Q: What does DFT (r2SCAN) give for a neutral N interstitial in Ba2ScP2 (C2/c) (30-atom cell, from the pure elements)?
A: The formation energy is -1.11 eV.

Task: estimate the hybrid DFT (HSE06) result for a neutral vacancy on the Ta sublattice (VTa) (site 2 of 3) in W2Nb3Ta3C4 (P3m1) (48-atom cell, μ_i = μ_i(pure element)) (remark: doubtful: it includes the strain energy of another functional's geometry).
Answer: formation energy 5.16 eV